Computed values

When Sc3ZnAl2 [P4/mmm, tetragonal] is calculated with r²SCAN, the lattice parameter along the a axis is 3.303 Å and the c is 10.43 Å.

When Al_Ge in Sc3CoIn3Ge2 [P31m, trigonal] (site fraction 1/6) is calculated with r²SCAN, the lattice parameter along the a axis is 7.048 Å, the c is 4.035 Å, the average distance from the dopant site to its 9 nearest neighbors is 2.876 Å and the change in cell volume per atom is 0.463 %.

When Cd_Hg in HgZnS2 [Pmc21, orthorhombic] (Cd doping level: 25%) is calculated with HSE, the lattice parameter along the a axis is 3.978 Å, the b-axis length is 6.962 Å, the c is 6.562 Å, the average distance from the dopant site to its 4 nearest neighbors is 2.539 Å and the change in cell volume per atom is -0.192 %.

When As substituting for Se (3-fold site) in a sheet of Bi2Sb2Se3Te3 (1 in 6) is calculated with r²SCAN, the lattice parameter along the a axis is 4.209 Å, the b-axis length is 7.230 Å, the out-of-plane distance between the outermost atoms is 7.719 Å, the average distance from the dopant site to its 3 nearest neighbors is 2.762 Å and the relative change in area per atom is -0.925 %.

We ran r²SCAN on Sc4P3Te [P63/mmc] and found that its lattice parameter along the a axis is 3.845 Å and its c is 25.32 Å.

We ran r²SCAN on Mg2YAu2 [I4/mmm, tetragonal] and found that its lattice parameter along the a axis is 4.090 Å, its c is 12.75 Å, its mass per unit volume is 8.277 g/cm³, its mean nearest-neighbor separation is 2.829 Å and its separation of the closest pair of atoms is 2.736 Å.

We ran r²SCAN on In substituting for Sn in ScCuSnSe2Te [Cmcm] (1 in 6) and found that its lattice parameter along the a axis is 3.941 Å, its b-axis length is 13.84 Å, its c is 10.71 Å, its average distance from the dopant site to its 8 nearest neighbors is 3.230 Å and its change in cell volume per atom is 1.131 %.

We ran r²SCAN+D3(BJ) on Cl_S in SnSSe [P63mc, hexagonal] (site fraction 1/8) and found that its lattice parameter along the a axis is 3.765 Å, its c is 12.12 Å, its average distance from the dopant site to its 3 nearest neighbors is 2.782 Å and its change in cell volume per atom is 0.927 %.

We ran r²SCAN on Ir_Rh (next to 12 Rh) in TaRh7 [Fm-3m, cubic] (site fraction 1/28) and found that its lattice parameter along the a axis is 7.671 Å, its average distance from the dopant site to its 12 nearest neighbors is 2.702 Å and its change in cell volume per atom is 0.064 %.

When a sheet of GeGaSbSe is calculated with r²SCAN, the lattice parameter along the a axis is 3.961 Å and the out-of-plane distance between the outermost atoms is 4.741 Å.

When FrMnF3 [Pm-3m, cubic] is calculated with GGA-PBEsol, the lattice parameter along the a axis is 4.336 Å.

We ran r²SCAN on N_O (next to 2 Cd, 1 Mg and 1 Zn) in MgCdZn2O4 [Pm, monoclinic] (N doping level: 6.25%) and found that its lattice parameter along the a axis is 5.359 Å, its b-axis length is 3.286 Å, its c is 5.870 Å, its average distance from the dopant site to its 4 nearest neighbors is 2.076 Å and its change in cell volume per atom is 0.277 %.

When CsRhSe2 [P-3m1, trigonal] is calculated with r²SCAN, the lattice parameter along the a axis is 3.883 Å and the c is 7.902 Å.

When Zr_Ta in AgTaF6 [P42/mcm, tetragonal] (site fraction 1/4) is calculated with r²SCAN, the lattice parameter along the a axis is 4.994 Å, the c is 9.179 Å, the average distance from the dopant site to its 6 nearest neighbors is 2.025 Å and the change in cell volume per atom is -2.240 %.

When Ir_Pt (site 2 of 4) in Pt9Sn2Sb [P4/mmm, tetragonal] (site fraction 1/18) is calculated with GGA-PBEsol, the lattice parameter along the a axis is 4.020 Å, the c is 11.98 Å, the average distance from the dopant site to its 12 nearest neighbors is 2.818 Å and the change in cell volume per atom is -0.341 %.

We ran GGA-PBEsol on Mn substituting for Co in Fe3CoP4 [Pm] (1 in 4) and found that its lattice parameter along the a axis is 5.059 Å, its b-axis length is 3.070 Å, its c is 5.656 Å, its average distance from the dopant site to its 10 nearest neighbors is 2.436 Å and its change in cell volume per atom is 0.146 %.

When AgBi3S5 [Cm, monoclinic] is calculated with r²SCAN, the lattice parameter along the a axis is 13.58 Å, the b-axis length is 12.11 Å and the c is 16.57 Å.

When CuGaTe2 [P3m1, trigonal] is calculated with r²SCAN, the lattice parameter along the a axis is 4.265 Å, the c is 7.002 Å, the mass per unit volume is 5.849 g/cm³, the mean nearest-neighbor separation is 2.568 Å and the separation of the closest pair of atoms is 2.540 Å. Experimentally, CuGaTe2 (chalcopyrite, I-42d) has a density of 5.95 g/cm³ (298 K).

We ran r²SCAN on Bi substituting for Te (site 1 of 4) in a sheet of Sb2STe2 (1 in 8) and found that its lattice parameter along the a axis is 4.156 Å, its out-of-plane distance between the outermost atoms is 7.612 Å and its average distance from the dopant site to its 3 nearest neighbors is 3.020 Å.

When Sb_Sn (site 2 of 4) in Pb2Sn4Se5Te [P3m1, trigonal] (site fraction 1/12) is calculated with r²SCAN, the lattice parameter along the a axis is 4.283 Å, the c is 22.00 Å, the average distance from the dopant site to its 6 nearest neighbors is 2.973 Å and the change in cell volume per atom is -0.393 %.

We ran r²SCAN on Ba2Pt6GeAs [R-3m, rhombohedral] and found that its lattice parameter along the a axis is 6.715 Å and its c is 16.70 Å.

When Si substituting for Sn in AgBiSnS4 [Imma] (1 in 4) is calculated with r²SCAN, the lattice parameter along the a axis is 7.638 Å, the b-axis length is 7.885 Å, the c is 11.15 Å, the average distance from the dopant site to its 6 nearest neighbors is 2.385 Å and the change in cell volume per atom is -2.627 %.

We ran r²SCAN on TiS [P63/mmc] and found that its lattice parameter along the a axis is 3.267 Å and its c is 6.417 Å. Experiment gives TiS (P63/mmc) a = 3.28, c = 6.421 Å (NiAs type).

When Ba3Al2Ge2 [Immm, orthorhombic] is calculated with r²SCAN, the lattice parameter along the a axis is 4.347 Å, the b-axis length is 5.155 Å, the c is 20.01 Å, the mass per unit volume is 4.527 g/cm³, the mean nearest-neighbor separation is 2.998 Å and the separation of the closest pair of atoms is 2.587 Å.